At the r²SCAN level, HfZr5N6 (space group C2/m, No. 12) (+1.5% equibiaxial strain in (010), other strain components zero) shows a density of states within about 0.4 eV of the Fermi level of 0.315 states/eV per atom, an energy relative to the unstrained cell of 9.845 meV/atom and a mean in-plane stress, positive in tension of 8.791 GPa.